Calculated properties

Within vdW-DF-cx, V2NbMoC3 (R3m) is found to have an energy of formation of -0.37 eV per atom.
Fr2BaPbF6 (R3) was studied in r2SCAN+SOC, where its volume equals 24.0 Å³ per atom.
Within WC, Ta3Ti2CN4 (P-6m2) (constrained to the Ta3V2CN4 lattice) is found to have a net moment of 0.00 μB per atom.
Zr2AgAl (P4/mmm) was studied in LDA, where its theoretical band gap equals 0.00 eV.